Simulation summary

Task: estimate the DFT-r2SCAN result for LaGdO₃ (Pnma, orthorhombic).
Answer: hole mass (along a) 3.0 m_e, hole mass (along c) 3.4 m_e and hole mass (along b) 5.8 m_e

Task: estimate the DFT-r2SCAN result for Sr₆YAl(BO₃)₆ (R3̄, rhombohedral).
Answer: hole mass (in the ab plane) 22 m_e and hole mass (along c) 14 m_e

Q: What does DFT-r2SCAN give for K₇BaLu₂B₁₅O₃₀ (R32, rhombohedral)?
A: The hole mass (in the ab plane) is 5.3 m_e and the hole mass (along c) is 4.5 m_e.

Q: What does DFT-r2SCAN give for AuNp(PO₄)₂ (P1̄, triclinic)?
A: The hole mass (at 24° from [10−1]) is 11 m_e, the hole mass (at 3° from [101]) is 32 m_e and the hole mass (at 3° from the normal to the ac plane) is 42 m_e.

Q: What does r2SCAN+rVV10 give for Rb₃LaPu₂Se₆ (C2/m, monoclinic)?
A: The hole mass (at 4° from a) is 0.76 m_e, the hole mass (along b) is 2.1 m_e and the hole mass (at 4° from the normal to the ab plane) is 11 m_e.

Q: What does r2SCAN+rVV10 give for Na₃ScPu₂Se₆ (C2/m, monoclinic)?
A: The hole mass (along b) is 0.30 m_e, the hole mass (at 4° from a) is 0.78 m_e and the hole mass (at 4° from the normal to the ab plane) is 6.2 m_e.

Q: What does r2SCAN+rVV10 give for Sc₂CI₂ (P3̄m1, trigonal)?
A: The hole mass (in the ab plane) is 0.35 m_e and the hole mass (along c) is 2.9 m_e.

Q: What does DFT-r2SCAN give for Zr₂O(AsO₄)₂ (Cmce, orthorhombic)?
A: The hole mass (along b) is 2.9 m_e, the hole mass (along a) is 3.0 m_e and the hole mass (along c) is 12 m_e.

Q: What does r2SCAN+U give for RbFeF4 (Pmmn)?
A: The hole mass (along b) is 5.7 m_e, the hole mass (along a) is 8.5 m_e and the hole mass (along c) is 22 m_e.

Task: estimate the r2SCAN+rVV10 result for NbIrSe4 (Cm).
Answer: hole mass (normal to the bc plane) 0.48 m_e, hole mass (along b) 1.1 m_e and hole mass (along c) 2.1 m_e

Task: estimate the r2SCAN+rVV10 result for Rb₂AgCuCl₄ (Fddd, orthorhombic).
Answer: hole mass (along a) 11 m_e

Q: What does r2SCAN+rVV10 give for C₇H₁₃NO₂ (P1̄, triclinic)?
A: The hole mass (along b) is 4.5 m_e.

Task: estimate the DFT-r2SCAN result for LaInTeO₆ (P3̄1c, trigonal).
Answer: hole mass (in the ab plane) 6.8 m_e and hole mass (along c) 3.3 m_e

Q: What does r2SCAN+rVV10 give for RbLiAg₂Br₄ (I222, orthorhombic)?
A: The hole mass (along b) is 0.60 m_e, the hole mass (along a) is 0.61 m_e and the hole mass (along c) is 1.2 m_e.

Q: What does DFT-r2SCAN give for Ag₂HgGeS₄ (Pc, monoclinic)?
A: The hole mass (at 4° from the normal to the ab plane) is 0.97 m_e, the hole mass (along b) is 1.2 m_e and the hole mass (at 4° from a) is 1.6 m_e.

Q: What does DFT-r2SCAN give for Ca₃Pm₂UN₆ (C2/m, monoclinic)?
A: The hole mass (at 8° from [10−1]) is 3.3 m_e, the hole mass (at 9° from [101]) is 3.9 m_e and the hole mass (along b) is 4.7 m_e.

Task: estimate the r2SCAN+rVV10 result for Cs₂Sn(NH₂)₆ (P3̄, trigonal).
Answer: hole mass (in the ab plane) 2.1 m_e

Q: What does r2SCAN+rVV10 give for C4H12N6 (P21/c)?
A: The hole mass (along b) is 1.4 m_e and the hole mass (along a) is 4.8 m_e.

Task: estimate the r2SCAN+U+rVV10 result for Rb3CdMn2Cl9 (P-3m1).
Answer: hole mass (in the ab plane) 3.3 m_e and hole mass (along c) 9.9 m_e

Task: estimate the r2SCAN+U result for PbIn2CrF8 (P-1).
Answer: hole mass (at 2° from c) 15 m_e, hole mass (at 8° from [110]) 30 m_e and hole mass (at 4° from [1−10]) 41 m_e

Task: estimate the r2SCAN+rVV10 result for W₂MoTe₆ (P3m1, trigonal).
Answer: hole mass (in the ab plane) 0.57 m_e and hole mass (along c) 16 m_e

Q: What does r2SCAN+U give for HgMnTeO6 (P312)?
A: The hole mass (in the ab plane) is 3.0 m_e and the hole mass (along c) is 0.80 m_e.

Q: What does DFT-r2SCAN give for LiBaPrO₃ (P2₁/m, monoclinic)?
A: The hole mass (at 4° from the normal to the bc plane) is 0.88 m_e, the hole mass (at 4° from c) is 5.4 m_e and the hole mass (along b) is 5.8 m_e.

Task: estimate the DFT-r2SCAN result for NaY(SeO₃)₂ (Pna2₁, orthorhombic).
Answer: hole mass (along c) 2.5 m_e, hole mass (along b) 4.7 m_e and hole mass (along a) 8.7 m_e

Q: What does DFT-r2SCAN give for K₃AgGe₄ (Pmmn, orthorhombic)?
A: The hole mass (along c) is 0.17 m_e and the hole mass (along a) is 0.76 m_e.

Task: estimate the r2SCAN+rVV10 result for Cu(C₃H₄O₃N)₂·2H₂O (P1̄, triclinic).
Answer: hole mass (at 4° from a) 8.8 m_e and hole mass (at 9° from the normal to the ac plane) 48 m_e

Q: What does r2SCAN+rVV10 give for KHIBr (Pm, monoclinic)?
A: The hole mass (along [101]) is 0.33 m_e, the hole mass (along b) is 3.7 m_e and the hole mass (at 21° from [10−1]) is 9.5 m_e.

Q: What does DFT-r2SCAN give for K3CaHP2O8 (C2/m)?
A: The hole mass (along b) is 2.4 m_e, the hole mass (along a) is 2.7 m_e and the hole mass (normal to the ab plane) is 43 m_e.

Q: What does DFT-r2SCAN give for PrCuSe2 (P21/c)?
A: The hole mass (at 8° from [101]) is 0.30 m_e, the hole mass (at 12° from [10−1]) is 1.0 m_e and the hole mass (along b) is 1.2 m_e.

Task: estimate the DFT-r2SCAN result for Ca₂NAt (P6₃/mmc, hexagonal).
Answer: hole mass (in the ab plane) 0.55 m_e and hole mass (along c) 1.4 m_e

Q: What does DFT-r2SCAN give for SbO(AsO₄) (C2/c, monoclinic)?
A: The hole mass (at 6° from the normal to the ab plane) is 2.4 m_e, the hole mass (at 6° from a) is 6.5 m_e and the hole mass (along b) is 10 m_e.

Q: What does r2SCAN+rVV10 give for TlIBr (I4/mmm, tetragonal)?
A: The hole mass (in the ab plane) is 1.6 m_e and the hole mass (along c) is 15 m_e.